{"compound": "Co2Ni2Si7Ge", "space_group": "Fmm2", "system": "arsenic-for-silicon substitution (As_{Si}) (site 1 of 5), 1/14 substitution", "method": "PBE", "substitution energy E_sub [eV]": 0.84}
{"compound": "R-phase BiFeO3", "system": "lead-for-bismuth substitution (Pb_{Bi}), 1/6 substitution", "method": "revPBE", "remark": "doubtful: it includes the strain energy of another functional's geometry", "substitution energy E_sub [eV]": 0.69}
{"compound": "GaAl5N6", "space_group": "P31m", "system": "carbon-for-nitrogen substitution (C_{N}) (site 2 of 3), 1/18 substitution", "method": "r2SCAN", "substitution energy E_sub [eV]": 4.95}
{"compound": "TiTa3Al2C2", "space_group": "P3m1", "system": "boron-for-carbon substitution (B_{C}) (next to 6 Ta), 1/8 substitution", "method": "MACE-MPA-0 (machine-learned potential)", "substitution energy E_sub [eV]": 0.43}
{"compound": "stannite Cu2ZnSnS4", "system": "bismuth-for-tin substitution (Bi_{Sn}), 1/4 substitution", "method": "r2SCAN", "substitution energy E_sub [eV]": 1.27}
{"compound": "ZnN2H4Se", "space_group": "P21", "system": "cadmium-for-zinc substitution (Cd_{Zn}), 1/4 substitution", "method": "PET-OMat-S (machine-learned potential)", "substitution energy E_sub [eV]": 0.41}
{"compound": "ScInAl2N4", "space_group": "I-4", "system": "Si substituting for In, under -1% of biaxial strain in the (001) plane, 1 in 4", "method": "PBE", "remark": "doubtful: it includes the strain energy of another functional's geometry", "substitution energy E_sub [eV]": -0.58}
{"compound": "Zr4Ti4N5", "space_group": "P-4m2", "system": "V substituting for Ti (site 1 of 2), 1 in 8", "method": "PBEsol", "substitution energy E_sub [eV]": 0.98}
{"compound": "NbSiC2", "space_group": "P63mc", "system": "arsenic-for-carbon substitution (As_{C}) (next to 3 Nb and 1 Si), 1/16 substitution", "method": "r2SCAN+D3(BJ)-ATM", "substitution energy E_sub [eV]": 1.35}
{"compound": "ZnS", "space_group": "Cm", "system": "aluminum-for-zinc substitution (Al_{Zn}) (site 2 of 5), 1/15 substitution", "method": "vdW-DF-cx", "remark": "doubtful: it includes the strain energy of another functional's geometry", "substitution energy E_sub [eV]": 1.25}
{"compound": "ε-InSe", "space_group": "P-6m2", "system": "silicon-for-indium substitution (Si_{In}) (site 2 of 2), 1/16 substitution", "method": "vdW-DF-C09", "remark": "doubtful: it includes the strain energy of another functional's geometry", "substitution energy E_sub [eV]": 1.56}
{"compound": "In2GaAl3N6", "space_group": "P3m1", "system": "S substituting for N (site 4 of 6), 1 in 18", "method": "r2SCAN", "remark": "doubtful", "substitution energy E_sub [eV]": 1.98}
{"compound": "TiN", "space_group": "I4/mmm", "system": "molybdenum-for-titanium substitution (Mo_{Ti}), biaxial ε∥ = +2.25% on (001), doping level 1/16", "method": "PET-OMat-S (machine-learned potential)", "substitution energy E_sub [eV]": 2.95}
{"compound": "graphite (C)", "space_group": "P63/mmc", "system": "substitutional germanium (Ge_{C}) (site 1 of 2), 1/36 substitution", "method": "PET-OMat-S (machine-learned potential)", "remark": "doubtful: it includes the strain energy of another functional's geometry", "substitution energy E_sub [eV]": 5.99}
{"compound": "Fe2TeSO8F2", "space_group": "C2", "system": "Ni substituting for Fe, 1 in 4", "method": "r2SCAN+rVV10", "remark": "doubtful: it includes the strain energy of another functional's geometry", "substitution energy E_sub [eV]": 2.41}
{"compound": "GaAl3N4", "space_group": "Pm", "system": "carbon-for-nitrogen substitution (C_{N}) (site 2 of 4), 1/16 substitution", "method": "MACE-MPA-0 (machine-learned potential)", "substitution energy E_sub [eV]": 3.25}
{"compound": "wittichenite Cu3BiS3", "system": "selenium-for-sulfur substitution (Se_{S}) (site 2 of 3), 1/12 substitution", "method": "PBEsol", "remark": "doubtful: it includes the strain energy of another functional's geometry", "substitution energy E_sub [eV]": 0.24}
{"compound": "HfZr2CN2", "space_group": "P-3m1", "system": "boron-for-carbon substitution (B_{C}), 1/4 substitution", "method": "RPBE", "remark": "doubtful: it includes the strain energy of another functional's geometry", "substitution energy E_sub [eV]": 0.82}
{"compound": "InAl3PAs3", "space_group": "Cm", "system": "Mg substituting for In, 1 in 4", "method": "LDA", "remark": "doubtful: it includes the strain energy of another functional's geometry", "substitution energy E_sub [eV]": 0.32}
{"compound": "ScTaB4", "space_group": "Pmmm", "system": "Ti substituting for Sc, 1 in 4", "method": "SevenNet-l3i5 (machine-learned potential)", "substitution energy E_sub [eV]": -0.17}
{"compound": "In3GaN4", "space_group": "Cm", "system": "Cd substituting for Ga, under +1.2% of biaxial strain in the (001) plane ({10-11} on the underlying hexagonal axes), 1 in 4", "method": "r2SCAN+SOC", "remark": "doubtful: it includes the strain energy of another functional's geometry", "substitution energy E_sub [eV]": 2.80}
{"compound": "zinc-blende GaAs", "space_group": "F-43m", "system": "Ge substituting for Ga, 1 in 16", "method": "RPBE", "remark": "doubtful: it includes the strain energy of another functional's geometry", "substitution energy E_sub [eV]": 1.27}
{"compound": "Ge3Si", "space_group": "P3m1", "system": "indium-for-germanium substitution (In_{Ge}) (site 2 of 6), 1/24 substitution", "method": "LDA", "substitution energy E_sub [eV]": 1.01}
{"compound": "LiFe2ZnAs2", "space_group": "P4mm", "system": "In substituting for Li, 1 in 4", "method": "MACE-MPA-0 (machine-learned potential)", "substitution energy E_sub [eV]": 1.40}